Simulation summary

monoclinic AuK$_2$Rb$_2$Br$_2$Cl (space group P2/m); LDA; elastic Debye temperature: 152.9 K
C15 Co$_2$Nb, Sb$_\text{Nb}$ center, on 1 of 8 sublattice sites; r²SCAN; density of states within about 0.4 eV of the Fermi level: 1.367 states/eV per atom
Mg6CdZnO8 (space group C2/m); r²SCAN; lattice constant a: 19.96 Å; lattice constant b: 3.021 Å; lattice constant c: 5.246 Å; β of the conventional cell: 95.16 °
W2SSe3 (space group Pmm2), As substituting for Se (site 1 of 3), 1 in 12; revM11 (remark: doubtful); net spin moment of the cell: 0.500 μB; largest spin moment on one atom: 0.121 μB
PtI3 (space group P321); r²SCAN; computed band gap: 0.00 eV
ZrIrAlGa (space group Cmc21); SevenNet-l3i5 (machine-learned potential); highest zone-centre vibration of the computed cell: 306.3 cm⁻¹; energy of mixing from ZrIrGa2 and ZrIrAl2 in the Cmcm structure: -7.110 meV/atom
Sr2Pt4Ga3Sn (space group P-4m2), Pb substituting for Sn, 1 in 4; PBEsol; density of states within about 0.4 eV of the Fermi level: 0.494 states/eV per atom
TiCaP2O8 (space group C2/m, no. 12), silicon at the phosphorus position, 1 in 6; TM; net spin moment of the cell: 1 μB; largest spin moment on one atom: 0.569 μB
Ag3PSe4 (space group Pmn21), Sb substituting for Se (site 1 of 3), 1 in 16; HSE06; computed widest gap near the Fermi level: 0.760 eV; computed gap between filled and empty levels: 0.760 eV; net spin moment of the cell: 1 μB; largest spin moment on one atom: 0.274 μB
anorpiment (As$_2$S$_3$), Cd$_\text{As}$ center (site 1 of 4), on 1 of 16 sublattice sites; HSE06+D3(BJ) (remark: doubtful: it includes the strain energy of another functional's geometry); substitution energy: 1.13 eV
orthorhombic MnBaN$_3$ (space group Cmcm), (100) surface, d$_{slab}$ = 8.3 Å; PBEsol; mean distance to the nearest neighbour: 1.740 Å; distance between the film's outermost nuclei: 6.804 Å; shortest distance between two atoms: 1.226 Å
CsNaHgTe2 (space group I-4m2), (100) surface, 11.9 Å film; HSE06; electron affinity: 3.38 eV
orthorhombic CuSc$_2$S (space group Cmcm), (001) surface, d$_{slab}$ = 11.2 Å; r²SCAN; computed band gap: 0.00 eV
orthorhombic Ta$_2$MgSe$_2$S$_2$ (space group Pnnm); r²SCAN; energy of formation: -1.20 eV per atom
tetragonal AlCo$_4$Mn$_3$ (space group I4/mmm), Zn$_\text{Al}$ center, on 1 of 4 sublattice sites; PBEsol; density of states within about 0.4 eV of the Fermi level: 0.720 states/eV per atom; spin polarisation near the Fermi level: 73.56 %; net spin moment of the cell: 47.03 μB; largest spin moment on one atom: 2.816 μB
hexagonal Y$_5$Ge$_3$ (space group P6$_3$/mcm), Bi$_\text{Y}$ center (8-fold site), on 1 of 20 sublattice sites; MACE-MPA-0 (machine-learned potential); substitution energy: 1.43 eV